First-principles data

Q: What does r²SCAN+rVV10 give for the reaction Si-H* + SiMe3(NC4H8) → Si-SiMe3* + pyrrolidine (ligand exchange on a hydrogen-ended surface) on Si(100)-(2×1), with one H on each dimer atom (1.18 nm² cell)?
A: The length of the new Si-Si bond in the product is 2.38 Å.

Task: estimate the LAK on r²SCAN geometries result for an O atom (bonded to 2 In, 1 Ga and 1 Zn; 2.32 Å from the defect) at an O vacancy (charge +2; the missing O was bonded to 1 In, 1 Ga and 2 Zn; nearest metals Ga at 1.9 Å, In at 2.1 Å, Zn at 2.5 Å, Zn at 2.5 Å and In at 3.7 Å) in amorphous phase of InGaZnO4 (3 K/ps quench) (remark: such values missed their lab check; a learned potential made the glass; the sign means little, as η is near 1).
Answer: quadrupole coupling C_Q of ¹⁷O 2.90 MHz

Task: estimate the r²SCAN+rVV10 result for the reaction [CH3O3S]* + HfCp(NMe2)3 → NMe2* + [CH3O3S]Hf(C5H5)(NMe2)2 (HfCp(NMe2)3 = (cyclopentadienyl)tris(dimethylamido)hafnium) at a full inhibitor layer of methanesulfonic acid (bound by MeSO3H + NH2* → CH3SO3* + NH3; 3.4 per nm²), less one molecule per cell, on amorphous Si3N4 with 4.3 NH2 and 4.3 NH per nm² (1.16 nm² cell) (remark: an unconfirmed saddle; one patch of a glass that a learned potential made; the slab has a lower form).
Answer: reacting Hf-O distance at the transition state 3.91 Å, reacting N-Si distance at the transition state 2.43 Å, reacting Hf-N distance at the transition state 2.41 Å and reacting O-Si distance at the transition state 1.74 Å

Q: What does PBEsol on rescaled r²SCAN geometries give for an unsupported nanowire of diameter 0.45 nm with its axis along [111], made of RhSi (rhodium silicide) (space group P213, cubic) (10-atom Rh5Si5 repeat unit) (remark: this method missed its lab check on elements' work functions; partly reconstructed from the ideal cut)?
A: The work function is 4.51 eV.

Q: What does r2SCAN meta-GGA give for Ni diffusing by the vacancy mechanism in TaSi2 (tantalum disilicide) (space group P6222, hexagonal) (substituting for Si, as a complex with a vacant Si site) (remark: not checked against measurements)?
A: The solute-vacancy binding energy (positive if they attract) is -0.14 eV.

Task: estimate the B3LYP-D4/C-PCM result for the first transition state in the aqueous cleavage of the Si-O bond of Si(OH)F2-OSiH3 (a cluster model of SiO2) by water (helped by H2PO4⁻) (3 further explicit waters, etchant at 1 mol/L, associative path; at this point: Si-O forms).
Answer: Si-O distance (bond to the leaving group) 1.621 Å, magnitude of the imaginary frequency 164 cm-1, Si-O distance (forming bond) 2.244 Å and angle between the forming bond and the bond to the leaving group 83 degrees

Task: estimate the RPBE + Boltzmann transport result for NiAs-type nickel antimonide (remark: the same calculation in r2SCAN missed its lab check).
Answer: phonon-limited resistivity at 295 K (along a) 10.0 μΩ cm, phonon-limited resistivity at 295 K (along c) 12.9 μΩ cm and phonon-limited resistivity at 295 K (averaged over directions) 10.8 μΩ cm

Q: What does r²SCAN+rVV10 on r²SCAN geometries give for (111) cleavage of C (carbon) (space group Fd-3m, cubic) (cut across the 1.54 Å interlayer gap, surface reconstruction in a cell measuring 2.52 by 4.36 Å) (remark: not checked against measurements)?
A: The relaxed work of separation (both faces together, for the lowest structure found in r2SCAN) is 8.34 J/m².

Task: estimate the rev-vdW-DF2 result for the dissociation of adsorbed CH3N(CH2)CH3 into adsorbed CH3N(CH)CH3 and H on Ir(111).
Answer: C-H distance in the transition state (breaking bond) 1.45 Å, magnitude of the transition state's imaginary frequency (rigid slab) 733 cm-1, net Bader charge on the adsorbate in the transition state -0.02 e and zero-point correction to the forward barrier -0.16 eV

Q: What does r²SCAN+rVV10 give for Al in place of Zn at the 180° domain wall on (11-20) in wurtzite ZnO (the armchair inversion boundary, charge +1, one defect per 116 Å² of wall)?
A: The shortest bond of Al (at its best place at the wall) is 1.78 Å, the Bader charge of Al (at its best place at the wall) is 2.56 e, the shortest bond of Al (in its preferred domain) is 1.79 Å and the Bader charge of Al (in its preferred domain) is 2.56 e.

Task: estimate the DFT-LDA result for a 5-layer stack of MoS2 in AbA BcB CbC BcB CaC stacking (sites labeled bottom to top, uppercase for anions and lowercase for cations) (remark: not checked against measurements).
Answer: mean electrostatic potential at layer 2's atoms minus layer 1's (from the bottom) -68.6 mV, mean electrostatic potential at layer 3's atoms minus layer 2's (from the bottom) -2.6 mV, mean electrostatic potential at layer 4's atoms minus layer 3's (from the bottom) 0.6 mV and mean electrostatic potential at layer 5's atoms minus layer 4's (from the bottom) -93.6 mV

Task: estimate the r2SCAN meta-GGA result for Cu migration by the vacancy mechanism in RuAl (space group Pm-3m) (on Al's site, paired with a vacancy of Al) (remark: a structure wasn't relaxed in its final electronic state).
Answer: Bader charge of Cu (in the lowest state) 0.03 e, magnetic moment of Cu (in the lowest state) 0.01 μB, relaxation volume (in the lowest state) -2.6 Å³, shortest Cu-Ru distance (in the lowest state) 2.55 Å and shortest Cu-Al distance (in the lowest state) 2.90 Å

Q: What does CCSD(T)//ωB97X-D3(BJ) give for the process BH2(SiH3)(g) + e⁻ → BH(SiH3)(g) + H⁺(g) + 2e⁻ (remark: not checked against measurements)?
A: The thermochemical threshold energy at 0 K is 17.89 eV.

Task: estimate the r2SCAN meta-GGA result for antipolar orthorhombic Pbca Hf0.5Zr0.5O2 with a magnesium cation fraction of 3.12% and a compensating oxygen-vacancy concentration of 1.56% of O sites (lattice-matched to the polar phase's (001) plane under -3% biaxial strain, own minimum-energy orientation, cation disorder from a single Zr16Hf15MgO63 SQS) (remark: not checked against measurements).
Answer: energy relative to the polar Pca21 film -80.8 meV per formula unit

Q: What does r²SCAN ΔSCF on r²SCAN+rVV10 geometries give for a Cl atom (bonded to Ga; accepting 2 H bonds from O; one of 3 alike) of intact adsorbed GaCl3 on hydroxyl-terminated α-Al2O3(0001) at a bridging OH coverage of 15.3 nm⁻² (adsorbed at an areal density of 0.73/nm²) (remark: its lab check passed, but had no case like this)?
A: The core-level Cl 2p3/2 binding energy (from the vacuum level of the adsorbate-free surface, calibrated to one measured line) is 203.74 eV.

Task: estimate the r2SCAN meta-GGA result for the antiphase boundary with (110) as its boundary plane in InAs (indium arsenide) (space group F-43m, cubic) (after in-plane translation away from the ideal configuration, under 2% in-plane biaxial compression, one fault every 30 Å) (remark: not checked against measurements; the bands overlap).
Answer: calculated band gap narrowing 0.136 eV, valence band edge relative to the perfect crystal's 0.131 eV and conduction band edge relative to the perfect crystal's -0.005 eV

Task: estimate the harmonic transition-state theory on rev-vdW-DF2 result for the reaction WH2Cp2* → WHCp2* + H* on W(110) (remark: this method missed its lab check on barriers; the barrier may be far too high, as the path may not begin at the reactant's lowest pose; it probably has a faster way to split).
Answer: log10 of the forward rate constant in s⁻¹ (200 °C) 8.9, log10 of the forward rate constant in s⁻¹ (300 °C) 9.7, log10 of the forward rate constant in s⁻¹ (400 °C) 10.3, log10 of the backward rate constant in s⁻¹ (300 °C, per site at unit coverages) 7.6 and log10 of the reaction probability per collision from the gas (300 °C) 0.0

Task: estimate the harmonic transition-state theory on RPBE//rev-vdW-DF2 result for the reaction NH3* + F* → NH2* + HF* on the Al/Co-terminated CoAl(110) surface.
Answer: log10 of the backward rate constant in s⁻¹ (300 °C, per site at unit coverages) 9.0

Task: estimate the r2SCAN meta-GGA result for yttrium- and titanium-doped Pca2_1 HfO2 with the two dopants on 6.25% and 3.12% of the cation sites respectively and 1.56% of the O sites vacant for charge compensation (fully relaxed (zero stress), one Hf29Y2TiO63 SQS realization, single ferroelectric domain, Voigt axes 1 ∥ long lattice vector and 3 ∥ P counted from fluorite) (remark: not checked against measurements).
Answer: elastic constant C11 358 GPa, elastic constant C22 394 GPa, elastic constant C33 399 GPa, elastic constant C23 130 GPa, elastic constant C13 108 GPa and elastic constant C12 139 GPa

Q: What does B2GP-PLYP-D3(BJ)//ωB97X-D3(BJ) give for gaseous LaF2 (name: lanthanum difluoride) (remark: this method's mean absolute error is over its lab check's limit)?
A: The adiabatic ionization energy is 5.70 eV.

Q: What does HSE06 on r²SCAN geometries give for Ge-site P-doped Si3Ge (P-4m2, P/(P+Ge) = 3.12%, N_P = 3.8×10²⁰ cm⁻³) (atomically ordered alloy, neutral dopants on a regular lattice, r2SCAN cell of the dopant-free crystal, SOC off) (remark: this method missed its lab check)?
A: The calculated change in the band gap (undoped host with as many electrons in jellium) is -0.017 eV.

Q: What does HSE06 hybrid DFT give for an interstitial As atom in wurtzite gallium nitride (space group P63mc, hexagonal) (atoms exchanged with reservoirs of the pure elements) (remark: a lower state may be missing; not checked against measurements)?
A: The formation energy with Fermi level in mid gap is 7.96 eV, the most stable charge with Fermi level in mid gap is 1 e, the formation energy with Fermi level at valence band top (charge +3) is 3.70 eV, the formation energy with Fermi level at valence band top (charge +1) is 6.35 eV, the formation energy with Fermi level at valence band top (charge 0) is 8.28 eV and the formation energy with Fermi level at valence band top (charge -1) is 11.02 eV.

Q: What does PBEsol on HSE06 geometries give for interstitial N in bixbyite In2O3 (space group Ia-3) (charge 0, spin 1/2, about C1 symmetry, nucleus: In with 5 O at 2.11 to 2.21 Å and 1 N at 2.40 Å, 2.4 Å from the atom with the most spin) (remark: the sign means little, as η is near 1)?
A: The quadrupole coupling eQVzz/h of ¹¹⁵In is 99.5 MHz.

Task: estimate the r²SCAN ΔSCF on r²SCAN+rVV10 geometries result for a surface Hf atom (bonded to 6 O, and to N of the adsorbate; 1.2 Å below the adsorbate-free surface's top heavy atom) beside reacted SiMe3(NHSiMe3) (split into C3H9Si (on O) and C3H10NSi (on Hf)) on bare monoclinic HfO2(-111) (coverage 0.76 per nm²) (remark: its lab check passed, but had no case like this; other products may be lower; less sure for a transition metal in a compound).
Answer: core-level Hf 4f7/2 binding-energy shift (relative to the substrate's own line) -0.32 eV, initial-state part of the Hf 4f7/2 shift (relative to the substrate's own line) -0.34 eV and final-state (screening) part of the Hf 4f7/2 shift (relative to the substrate's own line) 0.02 eV